First-principles data

- trigonal Sn6GePb5 [P3m1]: PET-OMat-S (machine-learned potential) (remark: without LO-TO splitting) highest optical phonon frequency at Γ 186 cm^-1
- tetragonal PbCo2Mg [P4/mmm]: MACE-MPA-0 (machine-learned potential) (remark: without LO-TO splitting) highest optical phonon frequency at Γ 266 cm^-1
- Cs2PbBr4 [C2/m]: PET-MAD-S 1.6 (machine-learned potential) (remark: without LO-TO splitting) highest optical phonon frequency at Γ 128 cm^-1
- hexagonal AsCl5 [P6_3/mmc]: rev-vdW-DF2 (remark: without LO-TO splitting) highest optical phonon frequency at Γ 381 cm^-1
- tetragonal Al4Ba [I4/mmm], (001) biaxial strain, ε∥ = +1.5%, ε⊥ = 0: PET-OMAD-S (machine-learned potential) (remark: without LO-TO splitting) highest optical phonon frequency at Γ 309 cm^-1
- AgCu2AsSe4 [P-42m]: r2SCAN (remark: doubtful: it relaxed to a cell whose proportions differ from the given one's by over 8%; without LO-TO splitting) highest optical phonon frequency at Γ 203 cm^-1
- CaLaSn4 [F-43m]: HSE06 (remark: without LO-TO splitting) highest optical phonon frequency at Γ 143 cm^-1
- tetragonal AuHgTa6 [P4/mmm]: PET-OMAD-S (machine-learned potential) (remark: without LO-TO splitting) highest optical phonon frequency at Γ 180 cm^-1
- rhombohedral In2Ti5N3 [R-3m]: PET-OMat-S (machine-learned potential) (remark: without LO-TO splitting) highest optical phonon frequency at Γ 587 cm^-1
- cubic AlPd7 [Fm-3m]: GFN1-xTB (tight binding) (remark: without LO-TO splitting) highest optical phonon frequency at Γ 212 cm^-1
- monoclinic AgKCl3 [C2/c]: PET-OMat-S (machine-learned potential) (remark: doubtful: it relaxed to a cell whose proportions differ from the given one's by over 8%; without LO-TO splitting) highest optical phonon frequency at Γ 298 cm^-1
- monoclinic Pt10Mn [C2/m]: PET-OMat-S (machine-learned potential) (remark: without LO-TO splitting) highest optical phonon frequency at Γ 199 cm^-1
- monoclinic C6H2F4O2 [P2_1/c], (010) plane strained biaxially by +3%: r²SCAN+D3(BJ) (remark: doubtful; without LO-TO splitting) highest optical phonon frequency at Γ 3495 cm^-1
- rhombohedral CoRbS2 [R-3m]: PBEsol (remark: without LO-TO splitting) highest optical phonon frequency at Γ 344 cm^-1
- orthorhombic ordered HfGa0.75Al0.25 [Pmm2]: PET-OMat-S (machine-learned potential) (remark: without LO-TO splitting) highest optical phonon frequency at Γ 365 cm^-1
- In4NPAs2 [P-4m2]: MACE-MPA-0 (machine-learned potential) (remark: without LO-TO splitting) highest optical phonon frequency at Γ 387 cm^-1